r2SCAN meta-GGA predicts that In6LaPd4 (P-6m2) has an absorption of a small sphere in water (400 to 700 nm) of 21 μm²/μm³ and an absorption of a small sphere in water (700 to 1350 nm) of 3.9 μm²/μm³.

r2SCAN meta-GGA predicts that BaCuIrO6 (C2) has a distance to the next valence band of its spin of 0.04 eV.

r2SCAN+rVV10 gives ClCrTb8Te13 (Cmc2_1) a net moment without 4f moments of 2.99 μB per formula unit, a magnetisation without 4f moments of 0.053 T and a spin polarisation at Fermi level percent without 4f moments of 20.

r2SCAN+U+rVV10 predicts that Cl6MnV (P1) has a quadrupole coupling size (V) of 9.85 MHz and a highest NQR line (V) of 2.11 MHz.

r2SCAN meta-GGA gives Ge2O7ThYb (C2) a theoretical band gap with spin-orbit coupling of 0.00 eV.

r2SCAN meta-GGA predicts that BaN4Ni2 (Cmmm) has a states at the Fermi level per eV per atom of its element (Ba 5d) of 0.20, a states at the Fermi level per eV per atom of its element (Ni 3d) of 0.23 and a states at the Fermi level per eV per atom of its element (N 2p) of 0.13.

r2SCAN meta-GGA predicts that Zr3TiIn2 (Cmmm) has an interband ε2 (3 eV) of 16 and an interband ε2 (5 eV) of 9.5.

r2SCAN meta-GGA gives Ni3Pt (I4/mmm) a permittivity at 633 nm (ε1) of -15 and a permittivity at 633 nm (ε2) of 24.